Compound	Case	Theory	Remark	Result
amorphous indium-zinc oxide (1:2 In:Zn)	O atom (bonded to 3 In; to 2 In and 2 Zn without the defect; 1.76 Å from the defect) at an O vacancy with two H 4.3 Å away (charge 0; as two H on metals; the missing O was bonded to 4 In; the metals nearest to the vacant site are In at 2.2 Å, In at 2.7 Å, In at 2.7 Å, In at 2.9 Å and Zn at 3.0 Å)	LAK on r2SCAN geometries	such values missed their lab check; a learned potential made the glass; includes a lasting rearrangement of the glass	¹⁷O C_Q 4.13 MHz
amorphous 1:4:1 indium-gallium-zinc oxide	O atom (bonded to 2 In and 1 Ga; 3.94 Å from the defect) at an O vacancy holding two H (charge 0; as two H on metals; the missing O was bonded to 1 In, 1 Ga and 1 Zn; nearest metals Zn at 2.1 Å, Ga at 2.2 Å, In at 2.6 Å, Ga at 2.8 Å and Zn at 3.1 Å)	r2SCAN	such values missed their lab check; a learned potential made the glass	¹⁷O C_Q 5.54 MHz; EFG tensor asymmetry 0.44
amorphous indium-gallium oxide (1:1 In:Ga)	O atom (bonded to 1 In and 2 Ga; 3.20 Å from the defect) at an O vacancy (charge +2; the missing O was bonded to 3 Ga; nearest metals Ga at 2.2 Å, Ga at 2.2 Å, Ga at 2.8 Å, Ga at 2.9 Å and Ga at 3.5 Å)	HSE06 on r2SCAN geometries	such values missed their lab check; a learned potential made the glass	¹⁷O C_Q 3.83 MHz
amorphous 4:1:1 indium-gallium-zinc oxide	O atom (bonded to 3 In; 3.76 Å from the defect) at an O vacancy holding one H (charge -1; as H on metal; the missing O was bonded to 2 In, 1 Ga and 1 Zn; nearest metals Zn at 2.0 Å, In at 2.2 Å, In at 2.3 Å, Ga at 2.5 Å and Ga at 3.3 Å)	HSE06 on r2SCAN geometries	such values missed their lab check; a learned potential made the glass; it may ionize in a larger cell; metals trap two of the electrons, and in HSE06 such forms are almost never as stable as charge +1	¹⁷O C_Q 5.46 MHz
amorphous Ga-Zn oxide (Ga:Zn = 1:2)	O atom (bonded to 1 Ga and 3 Zn; 3.89 Å from the defect) at an O vacancy (charge +2; the missing O was bonded to 1 Ga and 3 Zn; nearest metals Zn at 2.5 Å, Zn at 2.7 Å, Zn at 2.8 Å, Zn at 2.9 Å and Ga at 3.0 Å)	HSE06 on r2SCAN geometries	such values missed their lab check; a learned potential made the glass; includes a lasting rearrangement of the glass	¹⁷O C_Q -3.67 MHz
amorphous indium-gallium oxide (1:2 In:Ga)	O atom (neighbours In at 2.05 Å (which has 6 O), In at 2.19 Å (5 O), In at 2.21 Å (6 O); 3.93 Å from the defect) at an O vacancy holding one H (charge -1; as H on metal; the missing O was bonded to 1 In and 2 Ga; nearest metals Ga at 1.7 Å, Ga at 1.9 Å, In at 2.2 Å, In at 3.2 Å and Ga at 3.5 Å)	LAK on r2SCAN geometries	such values missed their lab check; a learned potential made the glass; the structure isn't a minimum in HSE06; metals trap two of the electrons, and in HSE06 such forms are almost never as stable as charge +1	¹⁷O C_Q 5.67 MHz; EFG tensor asymmetry 0.36
amorphous InGaZnO₄ cooled from the melt at 3 K/ps	O atom (bonded to 2 In and 2 Zn; 3.99 Å from the defect) at an O vacancy holding one H (charge -1; as H on metal; the missing O was bonded to 2 Ga and 2 Zn; nearest metals Ga at 1.6 Å, Zn at 1.7 Å, Zn at 2.0 Å, Ga at 2.5 Å and Zn at 3.4 Å)	LAK on r2SCAN geometries	such values missed their lab check; a learned potential made the glass; it may ionize in a larger cell; metals trap two of the electrons, and in HSE06 such forms are almost never as stable as charge +1	¹⁷O C_Q -1.61 MHz
amorphous 1:2:1 indium-gallium-zinc oxide	O atom (bonded to 1 In, 1 Ga and 1 Zn; 2.71 Å from the defect) at interstitial H (charge -1; as H on metal; nearest metals Ga at 1.6 Å, Zn at 2.1 Å, In at 2.8 Å, Zn at 3.0 Å and Zn at 3.2 Å)	LAK on r2SCAN geometries	such values missed their lab check; a learned potential made the glass; usually not the lowest form at this charge	¹⁷O C_Q 4.69 MHz
amorphous indium-zinc oxide (1:5 In:Zn)	O atom (bonded to 1 In and 3 Zn at 1.89 to 2.16 Å), quenched structure 4, no defects	LAK on r2SCAN geometries	such values missed their lab check; a learned potential made the glass	¹⁷O C_Q 2.11 MHz
amorphous indium-gallium oxide (2:1 In:Ga)	O atom (bonded to 4 In; 3.42 Å from the defect) at interstitial H (charge -1; as a hydroxyl; nearest metals In at 2.5 Å, In at 2.7 Å, In at 2.7 Å, In at 2.7 Å and In at 2.8 Å)	HSE06 on r2SCAN geometries	such values missed their lab check; a learned potential made the glass; metals trap two of the electrons, and in HSE06 such forms are almost never as stable as charge +1; includes a lasting rearrangement of the glass	¹⁷O C_Q 2.48 MHz
amorphous Ga-Zn oxide (Ga:Zn = 5:1)	O atom (bonded to 3 Ga; 3.30 Å from the defect) at an O vacancy (charge 0; the missing O was bonded to 3 Ga and 1 Zn; nearest metals Ga at 1.4 Å, Ga at 1.8 Å, Zn at 2.6 Å, Ga at 2.8 Å and Ga at 3.5 Å)	LAK on r2SCAN geometries	such values missed their lab check; a learned potential made the glass; includes a lasting rearrangement of the glass	¹⁷O C_Q 6.66 MHz
amorphous indium-zinc oxide (5:1 In:Zn)	O atom (bonded to 4 In; 2.93 Å from the defect) at an O vacancy with one H 2.1 Å away (charge -1; as H on metal; the missing O was bonded to 3 In; the metals nearest to the vacant site are In at 1.7 Å, In at 1.8 Å, In at 2.2 Å, In at 3.6 Å and In at 3.9 Å)	r2SCAN	such values missed their lab check; a learned potential made the glass; the structure isn't a minimum in HSE06; metals trap two of the electrons, and in HSE06 such forms are almost never as stable as charge +1	¹⁷O C_Q 1.72 MHz; EFG tensor asymmetry 0.80
amorphous indium-gallium oxide (1:5 In:Ga)	O atom (bonded to 3 Ga; 3.23 Å from the defect) at interstitial H (charge -1; as a hydroxyl; nearest metals In at 2.5 Å, Ga at 2.6 Å, Ga at 2.6 Å, In at 3.0 Å and Ga at 3.2 Å)	LAK on r2SCAN geometries	such values missed their lab check; a learned potential made the glass; metals trap two of the electrons, and in HSE06 such forms are almost never as stable as charge +1	¹⁷O C_Q 5.32 MHz
amorphous In2O3	O atom (bonded to 3 In at 2.05 to 2.08 Å), defect-free, quenched sample 5	r2SCAN with semicore states	such values missed their lab check; a learned potential made the glass	¹⁷O C_Q 4.98 MHz
amorphous 10:1:1 indium-gallium-zinc oxide	O atom (bonded to 3 In; 3.36 Å from the defect) at an O vacancy (charge 0; the missing O was bonded to 3 In and 1 Zn; nearest metals In at 2.1 Å, In at 2.1 Å, Zn at 2.6 Å, In at 2.9 Å and Zn at 3.7 Å)	r2SCAN	such values missed their lab check; a learned potential made the glass	¹⁷O C_Q 3.11 MHz; EFG tensor asymmetry 0.49
amorphous 3:2:1 indium-gallium-zinc oxide	O atom (bonded to 2 In, 1 Ga and 1 Zn at 1.81 to 2.47 Å), quenched structure 5, no defects	r2SCAN with semicore states	such values missed their lab check; a learned potential made the glass	¹⁷O C_Q 3.29 MHz
amorphous indium-zinc oxide (1:1 In:Zn)	O atom (bonded to 2 In and 2 Zn; 2.76 Å from the defect) at an O vacancy with one H 3.6 Å away (charge -1; as H on metal; the missing O was bonded to 1 In and 3 Zn; the metals nearest to the vacant site are In at 2.0 Å, Zn at 2.1 Å, In at 2.4 Å, In at 2.6 Å and Zn at 3.1 Å)	r2SCAN	such values missed their lab check; a learned potential made the glass; it may ionize in a larger cell; metals trap two of the electrons, and in HSE06 such forms are almost never as stable as charge +1	¹⁷O C_Q 3.21 MHz; EFG tensor asymmetry 0.39
amorphous Ga2O3	O atom (bonded to 3 Ga; 2.44 Å from the defect) at interstitial H (charge -1; as a hydroxyl; nearest metals Ga at 2.4 Å, Ga at 2.5 Å, Ga at 2.6 Å, Ga at 2.6 Å and Ga at 2.9 Å)	r2SCAN	such values missed their lab check; a learned potential made the glass; metals trap two of the electrons; includes a lasting rearrangement of the glass	¹⁷O C_Q 5.88 MHz; EFG tensor asymmetry 0.33
amorphous 3:1:2 indium-gallium-zinc oxide	O atom (bonded to 4 In; 3.90 Å from the defect) at an O vacancy with one H 3.6 Å away (charge -1; as H on metal; the missing O was bonded to 3 In and 1 Ga; the metals nearest to the vacant site are Zn at 1.5 Å, Ga at 1.6 Å, In at 2.5 Å, Zn at 2.8 Å and Zn at 3.5 Å)	r2SCAN	such values missed their lab check; a learned potential made the glass; it may ionize in a larger cell; metals trap two of the electrons, and in HSE06 such forms are almost never as stable as charge +1	¹⁷O C_Q 4.85 MHz; EFG tensor asymmetry 0.54
amorphous In-Ga-Zn oxide (In:Ga:Zn = 2:1:3)	O atom (bonded to 1 In and 3 Zn; 2.55 Å from the defect) at interstitial H (charge -1; as a hydroxyl; nearest metals Zn at 2.1 Å, Zn at 2.3 Å, Zn at 2.4 Å, In at 2.5 Å and In at 2.7 Å)	r2SCAN	such values missed their lab check; a learned potential made the glass; the structure isn't a minimum in HSE06; metals trap two of the electrons, and in HSE06 such forms are almost never as stable as charge +1; includes a lasting rearrangement of the glass; the sign means little, as η is near 1	¹⁷O C_Q -3.35 MHz; EFG tensor asymmetry 0.99
amorphous 1:1:4 indium-gallium-zinc oxide	O atom (bonded to 4 Zn; 2.90 Å from the defect) at interstitial H (charge -1; as H on metal; nearest metals Zn at 1.6 Å, Zn at 1.7 Å, In at 2.9 Å, In at 2.9 Å and Zn at 3.0 Å)	HSE06 on r2SCAN geometries	such values missed their lab check; a learned potential made the glass; usually not the lowest form at this charge	¹⁷O C_Q 2.09 MHz
amorphous In-Ga-Zn oxide (In:Ga:Zn = 3:1:1)	O atom (bonded to 3 In and 1 Zn; 3.02 Å from the defect) at an O vacancy (charge 0; the missing O was bonded to 3 In and 1 Zn; nearest metals In at 1.8 Å, In at 2.1 Å, Zn at 2.4 Å, In at 2.4 Å and Ga at 2.9 Å)	r2SCAN	such values missed their lab check; a learned potential made the glass	¹⁷O C_Q 3.20 MHz; EFG tensor asymmetry 0.61
amorphous 5:1:3 indium-gallium-zinc oxide	O atom (bonded to 4 In at 2.11 to 2.21 Å), quenched structure 5, no defects	LAK on r2SCAN geometries	such values missed their lab check; a learned potential made the glass	¹⁷O C_Q 2.10 MHz
amorphous indium-zinc oxide (2:1 In:Zn)	O atom (bonded to 2 In and 2 Zn; 3.42 Å from the defect) at an O vacancy holding two H (charge +2; as one H on metal and a hydroxyl; the missing O was bonded to 1 In and 2 Zn; nearest metals Zn at 1.7 Å, In at 2.1 Å, Zn at 2.5 Å, In at 3.4 Å and In at 3.5 Å)	HSE06 on r2SCAN geometries	such values missed their lab check; a learned potential made the glass; the sign means little, as η is near 1	¹⁷O C_Q 3.40 MHz